DFT results

| Compound | Space group | System | Method | Remark | Result |
|---|---|---|---|---|---|
| rock-salt lead selenide | - | neutral Se_Pb center, 32 atoms/cell | PBE | - | average outward breathing displacement of the defect's nearest neighbours -0.049 Å; largest atomic shift in the host crystal 0.049 Å |
| monoclinic Sn2PtSSe5 | Cm | - | PBE | doubtful: it includes the strain energy of another functional's geometry | ΔHf -0.35 eV atom⁻¹ |
| rhombohedral ordered ZnS0.5Te0.5 | R3m | - | PBEsol | - | ΔHf -0.54 eV atom⁻¹ |
| tetragonal WGeSi | P4/nmm | (100) surface, 8.1-Å-thick slab | PET-MAD-S 1.6 (machine-learned potential) | - | surface energy per unit area 2.41 J/m^2 |
| rhombohedral Al2B3As5 | R3m | (11-20) surface, 5.4-Å-thick slab | PBE+D3(BJ) | doubtful: it includes the strain energy of another functional's geometry | surface energy per unit area 0.99 J/m^2 |
| In2AlPAs2 | Cm | (010) surface, 4.1 Å film | HSE06@PBE | - | VBM depth below vacuum 5.76 eV |
| tetragonal cobalt nickel silicide (CoNi2Si6) | I4/mmm | (100) surface, 3.8-Å-thick slab | SevenNet-l3i5 (machine-learned potential) | - | surface energy per unit area 1.37 J/m^2 |
| hexagonal indium aluminum carbide (InAl3C3) | P-6m2 | P_C center (4-fold site), 1/12 substitution | PBEsol | - | ΔE_sub -1.67 eV |
| cubic ordered GaSb0.25As0.75 | P-43m | - | SCAN | - | ΔHf -0.29 eV atom⁻¹ |
| trigonal hafnium zirconium nitride (HfZr2N3) | P-3m1 | C_N center (site 4 of 4), 1/18 substitution | PBE | - | ΔE_sub 1.89 eV |
| 2H-WTe2 | P63/mmc | sheet, 1 layer | r2SCAN | - | VBM depth below vacuum 4.81 eV |
| zinc-blende boron arsenide | - | (110) surface, 15.2-Å-thick slab | r2SCAN | - | CBM depth below vacuum 4.75 eV |